Relaxed structures from a DFT study of Ga on Al's site next to Si on Al's site in Al2O3 (R-3c)

They can include metastable forms and reference structures, such as a clean host or a free molecule. Learned potentials proposed many of the starting structures, and made any amorphous part.

A periodic cell (Al74GaO114Si, charge +1), relaxed in r2SCAN:
190
Lattice="4.7594 10.9914 -4.332 7.1392 -9.6175 -4.332 -11.8986 -1.3739 -4.332" pbc="T T T"
O -0.732 -1.486 -11.91
O 1.65 0.113 -11.914
O -0.92 1.375 -11.91
Al 0 -0.003 -11.076
Al 0.001 -2.75 -10.587
Al -2.385 1.371 -10.591
Al 2.385 1.371 -10.591
O -1.652 -5.383 -9.752
O -3.838 -4.123 -9.75
O 0.926 -4.124 -9.747
O -1.65 -2.858 -9.748
O 3.111 -2.861 -9.747
O -4.027 -1.261 -9.748
O 0.73 -1.26 -9.747
O 5.491 -1.265 -9.747
O -1.452 0.014 -9.73
O 3.302 -0.002 -9.749
O -4.031 1.263 -9.746
O 0.732 1.263 -9.742
O 5.486 1.264 -9.747
O -1.653 2.857 -9.741
O 3.092 2.858 -9.731
O -3.837 4.118 -9.745
O 0.918 4.125 -9.74
O -1.642 5.372 -9.727
Al 0 2.747 -8.959
Al -4.762 -5.492 -8.903
Al 0.001 -5.493 -8.904
Al -2.378 -1.374 -8.907
Al 2.384 -1.375 -8.909
Al 7.138 -1.374 -8.904
Al -4.763 2.745 -8.907
Al 4.757 2.749 -8.908
Al -2.381 6.868 -8.904
Al -4.759 -8.241 -8.417
Al -2.38 -4.121 -8.424
Al 2.38 -4.12 -8.421
Al -4.759 -0.002 -8.423
Al 0.011 -0.007 -8.425
Al 4.759 0.001 -8.423
Al 9.517 -0.001 -8.419
Al -2.393 4.118 -8.425
Al 2.381 4.134 -8.425
Al -4.762 8.243 -8.42
O -0.922 -9.616 -7.579
O -3.109 -8.354 -7.578
O -5.49 -6.759 -7.574
O -0.728 -6.76 -7.58
O -3.303 -5.495 -7.58
O 1.461 -5.496 -7.582
O -5.491 -4.235 -7.577
O -0.729 -4.234 -7.583
O 4.032 -4.232 -7.581
O -3.104 -2.636 -7.581
O 1.648 -2.633 -7.582
O 6.403 -2.63 -7.578
O -5.667 -1.383 -7.581
O -0.92 -1.364 -7.577
O 3.834 -1.372 -7.582
O 8.593 -1.377 -7.585
O -3.106 -0.109 -7.582
O 1.649 -0.102 -7.58
O 6.409 -0.11 -7.581
O -5.473 1.489 -7.573
O -0.713 1.527 -7.55
O 4.025 1.489 -7.585
O 8.791 1.485 -7.578
O -3.291 2.748 -7.577
O 6.216 2.748 -7.582
O -5.485 4.01 -7.58
O 4.025 4.011 -7.584
O 8.79 4.01 -7.581
O -7.869 5.603 -7.582
O -3.102 5.602 -7.576
O 1.643 5.6 -7.577
O -5.681 6.869 -7.58
O -0.922 6.866 -7.58
O -3.109 8.13 -7.582
O 1.407 2.752 -7.545
O -0.711 3.971 -7.539
Al -7.143 -6.869 -6.744
Al -2.378 -6.866 -6.744
Al 2.384 -6.869 -6.743
Al -4.754 -2.751 -6.741
Al -0.003 -2.748 -6.741
Al 4.753 -2.742 -6.735
Al 9.517 -2.747 -6.745
Al -7.116 1.392 -6.722
Al -2.397 1.364 -6.74
Al 2.393 1.367 -6.728
Al 7.138 1.373 -6.741
Al -4.759 5.498 -6.74
Al -0.001 5.515 -6.737
Al 4.759 5.495 -6.742
Al -2.378 9.616 -6.74
Al 2.376 -9.619 -6.251
Al -4.761 -5.49 -6.258
Al 0.002 -5.494 -6.255
Al 4.756 -5.487 -6.252
Al -2.383 -1.378 -6.257
Al 2.373 -1.383 -6.261
Al 7.14 -1.371 -6.254
Al 4.767 2.75 -6.262
Al -4.753 2.758 -6.255
Si -0.007 2.75 -6.314
Al -2.383 6.873 -6.255
Al 2.384 6.868 -6.257
Al 7.135 6.864 -6.256
Al -7.124 -1.376 -6.246
Al -9.521 2.753 -6.247
O 0.819 1.439 -5.498
O -1.554 2.668 -5.472
O 0.699 4.133 -5.472
O 3.111 -8.131 -5.419
O 0.92 -6.87 -5.416
O 5.678 -6.867 -5.417
O -1.654 -5.607 -5.415
O 3.109 -5.608 -5.42
O 7.864 -5.603 -5.409
O -8.789 -4.015 -5.415
O -4.03 -4.01 -5.414
O 0.727 -4.006 -5.416
O 5.487 -4.008 -5.413
O -6.215 -2.752 -5.412
O -1.459 -2.745 -5.415
O 3.298 -2.748 -5.414
O -8.792 -1.482 -5.425
O -4.028 -1.482 -5.412
O 0.723 -1.472 -5.418
O 5.488 -1.486 -5.415
O -6.397 0.116 -5.404
O -1.661 0.122 -5.417
O 3.104 0.11 -5.434
O -8.596 1.372 -5.42
O -3.809 1.395 -5.406
O 5.68 1.374 -5.415
O -6.404 2.64 -5.413
O 3.102 2.656 -5.443
O -4.015 4.232 -5.416
O 5.486 4.232 -5.414
O -1.448 5.496 -5.414
O 3.292 5.49 -5.418
O 0.729 6.726 -5.409
O 5.484 6.754 -5.415
O 3.106 8.352 -5.413
O 0.92 9.612 -5.414
Al 4.757 -8.243 -4.572
Al -2.38 -4.118 -4.576
Al 2.376 -4.123 -4.574
Al -9.519 0 -4.574
Al -4.754 0.001 -4.568
Al -0.022 0 -4.578
Al 4.772 -0.007 -4.577
Al -2.372 4.132 -4.57
Al 2.379 4.122 -4.578
Al 4.758 8.239 -4.572
Al 2.378 -6.871 -4.092
Al -4.761 -2.746 -4.091
Al -0.003 -2.747 -4.088
Al 4.756 -2.747 -4.088
Al -7.135 1.372 -4.083
Al -2.383 1.351 -4.069
Al -0.022 5.513 -4.068
Al 4.759 5.493 -4.09
Ga 2.406 1.382 -4.006
O 1.65 -5.387 -3.25
O -0.744 -1.264 -3.251
O 4.026 -1.255 -3.253
O 1.419 -0.037 -3.254
O -0.73 1.268 -3.257
O -3.091 2.858 -3.27
O -0.923 4.127 -3.253
O 3.833 4.115 -3.251
O 1.64 5.384 -3.273
O -0.926 -4.124 -3.25
O 3.837 -4.121 -3.246
O -3.115 -2.867 -3.243
O 1.647 -2.863 -3.248
O -5.488 -1.264 -3.246
O -3.303 -0.007 -3.244
O -5.481 1.264 -3.249
O 4.107 1.264 -3.227
O 1.617 2.909 -3.24
Al -2.386 -1.383 -2.402
Al 2.382 -1.39 -2.401
Al -0.02 2.753 -2.393
Al -0.011 -0.009 -1.915
O 0.92 -1.378 -1.081
O -1.655 -0.111 -1.081
O 0.728 1.485 -1.091

A periodic cell (Al74GaO114Si, charge -1), relaxed in r2SCAN:
190
Lattice="4.7594 10.9914 -4.332 7.1392 -9.6175 -4.332 -11.8986 -1.3739 -4.332" pbc="T T T"
O -0.725 -1.458 -11.917
O 1.673 0.119 -11.895
O -0.917 1.369 -11.915
Al 0.01 0.003 -11.066
Al -0.004 -2.746 -10.591
Al -2.359 1.37 -10.603
Al 2.374 1.39 -10.568
O 0.734 -1.263 -9.754
O 3.305 0.015 -9.756
O -3.993 1.257 -9.804
O -1.628 2.864 -9.765
O -1.663 -5.365 -9.708
O -3.846 -4.111 -9.73
O 0.916 -4.12 -9.737
O -1.648 -2.858 -9.742
O 3.107 -2.857 -9.745
O -4.018 -1.271 -9.74
O 5.483 -1.254 -9.739
O -1.446 -0.003 -9.749
O 0.73 1.261 -9.736
O 5.488 1.267 -9.729
O 3.112 2.857 -9.729
O -3.822 4.128 -9.746
O 0.931 4.121 -9.739
O -1.641 5.395 -9.745
Al -4.747 -5.503 -8.908
Al -0.002 -5.482 -8.88
Al -2.359 -1.383 -8.903
Al 2.379 -1.369 -8.914
Al 7.135 -1.37 -8.899
Al -4.68 2.738 -8.887
Al 0.005 2.748 -8.899
Al 4.759 2.748 -8.875
Al -2.38 6.884 -8.908
Al -4.759 -8.245 -8.416
Al -2.387 -4.123 -8.42
Al 2.378 -4.122 -8.416
Al -4.712 -0.033 -8.422
Al -0.002 0 -8.419
Al 4.761 0.001 -8.412
Al 9.519 -0.001 -8.419
Al 2.38 4.119 -8.412
Al -2.339 4.161 -8.419
Al -4.755 8.238 -8.42
O -0.869 -9.55 -7.597
O -5.485 -6.761 -7.579
O -0.697 -6.838 -7.597
O -3.289 -5.511 -7.573
O -0.734 -4.257 -7.563
O -5.471 -4.249 -7.578
O 4.027 -4.235 -7.579
O -3.11 -2.645 -7.571
O 1.644 -2.639 -7.583
O 6.378 -2.616 -7.585
O -5.688 -1.364 -7.551
O -0.901 -1.392 -7.585
O 3.83 -1.379 -7.596
O 8.59 -1.368 -7.576
O -3.049 -0.143 -7.586
O 1.644 -0.114 -7.597
O 6.411 -0.103 -7.572
O -5.062 1.492 -7.588
O -0.721 1.488 -7.576
O 4.033 1.485 -7.568
O 8.795 1.481 -7.597
O 1.465 2.742 -7.572
O -3.18 2.838 -7.562
O 6.215 2.75 -7.568
O -5.494 3.999 -7.551
O -0.695 4.027 -7.585
O 4.029 4.007 -7.568
O 8.798 4.006 -7.596
O -3.104 5.63 -7.578
O 1.65 5.616 -7.596
O -7.871 5.674 -7.586
O -5.674 6.873 -7.571
O -0.922 6.873 -7.579
O -3.103 8.151 -7.573
O -3.134 -8.37 -7.535
O 1.457 -5.467 -7.535
Ga -7.14 1.374 -7.356
Al 9.506 -2.766 -6.752
Al -2.39 1.394 -6.752
Al -7.134 -6.883 -6.736
Al -2.367 -6.888 -6.738
Al 2.357 -6.872 -6.738
Al -0.002 -2.759 -6.734
Al -4.772 -2.747 -6.732
Al 4.745 -2.746 -6.736
Al 2.383 1.361 -6.734
Al 7.148 1.383 -6.734
Al -4.755 5.485 -6.732
Al 0.008 5.506 -6.736
Al 4.746 5.499 -6.734
Al -2.371 9.638 -6.738
Al -4.747 -5.5 -6.257
Al 4.75 -5.505 -6.257
Al -2.376 -1.373 -6.259
Al 2.366 -1.391 -6.271
Al 7.134 -1.374 -6.251
Al 0.002 2.752 -6.251
Al -2.383 6.882 -6.257
Al 2.371 6.89 -6.271
Al 7.141 6.865 -6.251
Al 2.368 -9.63 -6.236
Al 0.016 -5.499 -6.236
Al -7.153 -1.331 -6.226
Al -9.475 2.738 -6.226
Al -4.791 2.714 -6.226
Al 4.759 2.748 -6.2
O 3.085 0.081 -5.472
O 3.287 5.531 -5.472
O 3.093 -8.137 -5.424
O 0.918 -6.872 -5.397
O 5.68 -6.872 -5.413
O -1.64 -5.619 -5.424
O 3.103 -5.615 -5.407
O 7.876 -5.616 -5.401
O -8.795 -4.023 -5.398
O -4.028 -4.01 -5.413
O 0.727 -4.011 -5.404
O 5.492 -4.025 -5.413
O -1.461 -2.753 -5.422
O 3.294 -2.77 -5.433
O -6.214 -2.736 -5.401
O -8.801 -1.506 -5.376
O -4.026 -1.481 -5.405
O 0.72 -1.495 -5.417
O 5.485 -1.503 -5.414
O -1.651 0.108 -5.41
O -3.815 1.375 -5.376
O 0.908 1.367 -5.408
O 5.684 1.352 -5.389
O -1.638 2.638 -5.398
O 3.088 2.645 -5.389
O -4.043 4.23 -5.401
O 0.715 4.244 -5.414
O 5.505 4.246 -5.389
O -1.473 5.499 -5.413
O 0.713 6.775 -5.433
O 5.489 6.773 -5.408
O 3.104 8.367 -5.417
O 0.922 9.619 -5.404
O -6.425 0.076 -5.248
O -8.621 1.404 -5.247
O -6.372 2.641 -5.247
Al 4.754 -8.246 -4.582
Al -2.376 -4.125 -4.582
Al 2.377 -4.127 -4.567
Al 4.711 -0.064 -4.555
Al -0.018 -0.014 -4.571
Al -2.393 4.114 -4.576
Al 2.348 4.196 -4.555
Al 4.756 8.265 -4.571
Al -9.531 -0.008 -4.548
Al -4.747 -0.006 -4.548
Si -7.14 1.374 -4.254
Al 2.377 -6.869 -4.08
Al 4.773 -2.804 -4.087
Al -4.759 -2.747 -4.084
Al 0 -2.747 -4.087
Al 2.327 1.349 -4.09
Al -2.378 1.38 -4.088
Al -0.056 5.511 -4.087
Al 4.763 5.553 -4.09
O 3.834 -4.16 -3.253
O -0.921 -4.115 -3.265
O -3.108 -2.852 -3.251
O -0.755 -1.272 -3.253
O 1.401 -0.036 -3.254
O 3.822 0.889 -3.256
O -5.574 1.274 -3.265
O 3.618 4.488 -3.256
O 1.642 -5.388 -3.24
O 1.648 -2.868 -3.244
O 4.048 -1.414 -3.23
O -5.464 -1.277 -3.203
O -3.32 0.016 -3.231
O -0.736 1.267 -3.239
O -3.129 2.855 -3.241
O 1.663 2.86 -3.219
O -0.945 4.114 -3.246
O 1.511 5.444 -3.23
Al -2.389 -1.367 -2.402
Al 2.402 -1.376 -2.42
Al 0.006 2.757 -2.4
Al -0.001 -0.004 -1.927
O 0.918 -1.373 -1.078
O -1.654 -0.107 -1.09
O 0.73 1.479 -1.073
